## Cd$_{3}$ZnS$_{2}$Te$_{2}$(11$\bar{2}$0) surface (space group P3m1), thickness t = 6.4 Å
DFT-PBEsol results
ionization energy: 5.7 eV